* Mg$_{4}$P$_{6}$N$_{12}$Te (P6$_{3}$mc, no. 186): HSE06 hybrid DFT calculated smallest direct gap 4.98 eV
* Tl2LaSbS4 (C2), (100) surface: r²SCAN+rVV10 ionization energy 4.48 eV
* ZnNiAu6O12 (R-3m), temperature: 300, grain: 50: Boltzmann equation in PET-MAD, on a structure that the potential relaxed and DFT didn't Tr(κ$_{L}$)/3 at 300 K (BTE, ML interatomic potential) 20.57 W/mK, highest principal lattice thermal conductivity at 300 K from the Peierls–Boltzmann equation with a machine-learned force field 20.67 W/mK, Boltzmann-transport lattice thermal conductivity κ$_{l}$ along the poorest-conducting direction at 300 K from a machine-learned force field 20.51 W/mK, κ$_{L}$,max/κ$_{L}$,min at 300 K (MLIP, BTE) 1.01, MLIP-BTE average κ$_{lat}$ at 300 K with no isotope scattering 20.67 W/mK, mean frequency-normalised phonon linewidth at 300 K from MLIP-based Boltzmann transport 0.84 %
* ScC (P-62m): linear response in r²SCAN electron-phonon interaction constant λ 0.36